First-principles data

amorphous HfO2 with 6.7 OH per nm², reaction O-H* + Si(nPr)Cl3 → O-Si(nPr)Cl2* + HCl (Si(nPr)Cl3 = trichloro(propyl)silane), 1.19 nm² cell, gas at 10 Pa | transition-state theory on r²SCAN+rVV10 (remark: this method missed its lab check on sticking probabilities; a higher saddle may lie on the way; includes a rearrangement of the surface; one patch of a glass that a learned potential made; other bonds change too; the saddle may be that of another motion) | Arrhenius activation energy referenced to the adsorbed state at 250 °C: 0.43 eV | log10 of the frequency factor for reaction of the adsorbed molecule in s⁻¹ at 250 °C: 13.2 | decadic logarithm of the rate coefficient in s⁻¹ for reaction out of the adsorbed state at 250 °C: 9.0
bare (110) face of tungsten, reaction WOCl4 → WOCl4* (between the inhibitors) at a full inhibitor layer of butanethiol (bound by BuSH → C4H9S* + ½ H2; 6.1 per nm²), less one molecule per cell,, 1.48 nm² cell, gas at 10 Pa | transition-state theory on r²SCAN+rVV10 (remark: not checked against measurements; a lower path may exist; from a constrained structure, not a true saddle; its electronic state is in doubt; the adsorbed precursor is ionized, so this holds only at about one per cell; the inhibitors move aside, over an unknown barrier; the reference layer relaxed to a lower form; the top may be a constrained point on the way into the layer; with estimated vibrations) | Arrhenius activation energy referenced to the adsorbed state at 400 °C: 0.41 eV | log10 of the frequency factor for reaction of the adsorbed molecule in s⁻¹ at 400 °C: 12.2 | decadic logarithm of the rate coefficient in s⁻¹ for reaction out of the adsorbed state at 400 °C: 9.1
clean TiN(100) surface, reaction [C4H9S]* + WOCl4 → Cl* + [C4H9S]WOCl3 at a full inhibitor layer of butanethiol (bound by BuSH → C4H9S* + ½ H2; 5.6 per nm²), 1.78 nm² cell, gas at 10 Pa | transition-state theory on r²SCAN+rVV10 (remark: not checked against measurements; from a constrained structure, not a true saddle; the adsorbed precursor is ionized, so this holds only at about one per cell; the reference layer relaxed to a lower form; the top may be a constrained point on the way into the layer; with estimated vibrations) | Arrhenius activation energy referenced to the adsorbed state at 400 °C: 1.92 eV | log10 of the frequency factor for reaction of the adsorbed molecule in s⁻¹ at 400 °C: 12.2 | decadic logarithm of the rate coefficient in s⁻¹ for reaction out of the adsorbed state at 400 °C: -2.2
a-SiO2 with an OH site density of 4.1 sites/nm², reaction CCTBA → Co2(CO)5(C6H10)* + CO (CCTBA = dicobalt hexacarbonyl tert-butylacetylene) at a full inhibitor layer of (dimethylamino)trimethylsilane (bound by SiMe3(NMe2) + H* → SiC3H9* + C2H7N; 2.8 per nm²), 1.45 nm² cell, gas at 10 Pa | transition-state theory on rev-vdW-DF2//r²SCAN+rVV10 (remark: not checked against measurements; from a constrained structure, not a true saddle; one patch of a glass that a learned potential made; the slab has a lower form; with estimated vibrations) | Arrhenius activation energy referenced to the adsorbed state at 250 °C: 4.34 eV | decadic logarithm of the rate coefficient in s⁻¹ for reaction out of the adsorbed state at 250 °C: -27.2 | log10 of the reaction probability per impingement at T = 250 °C: -42.0
bare (111) face of copper, reaction Hf(MeCp)2Me2 → C14H19Hf* + H* (by C-H scission; Hf(MeCp)2Me2 = dimethylbis(methylcyclopentadienyl)hafnium) at a full inhibitor layer of butanethiol (bound by BuSH → C4H9S* + ½ H2; 6.1 per nm²), less one molecule per cell,, 1.48 nm² cell, gas at 10 Pa | transition-state theory on rev-vdW-DF2//r²SCAN+rVV10 (remark: not checked against measurements; an unconfirmed saddle; with estimated vibrations) | Arrhenius activation energy referenced to the adsorbed state at 250 °C: 3.00 eV | decadic logarithm of the rate coefficient in s⁻¹ for reaction out of the adsorbed state at 250 °C: -14.8 | log10 of the reaction probability per impingement at T = 250 °C: -29.0
bare Ru(0001), reaction [C8H17S]* + Ru(EtCp)2 → EtCp* + [C8H17S]Ru(EtCp) (Ru(EtCp)2 = bis(ethylcyclopentadienyl)ruthenium) at a full inhibitor layer of 1-octanethiol (bound by OctSH → C8H17S* + ½ H2; 5.7 per nm²), 1.57 nm² cell, gas at 10 Pa | transition-state theory on r²SCAN+rVV10 (remark: not checked against measurements; an inhibitor lifts off the surface, over an unknown barrier; from a constrained structure, not a true saddle; with estimated vibrations) | Arrhenius activation energy referenced to the adsorbed state at 250 °C: 7.76 eV | log10 of the frequency factor for reaction of the adsorbed molecule in s⁻¹ at 250 °C: 12.8 | decadic logarithm of the rate coefficient in s⁻¹ for reaction out of the adsorbed state at 250 °C: -61.9 | log10 of the reaction probability per impingement at T = 250 °C: -76.9